We ran DFT-HSE06 on a $\mathrm{N_{P}}$-$\mathrm{V_{Ga}}$ pair in GaP (charge -1, spin 1, about C3v symmetry, nucleus: P with 4 Ga at 2.36 to 2.39 Å, 3.93 Å from the atom with the most spin, mean of 6 alike) (remark: the isotropic part lacks core polarization) and found that its A$_{iso}$(³¹P) is 14.9 MHz and its axial hyperfine parameter b of phosphorus-31 (with A∥ = a + 2b) is 7.76 MHz.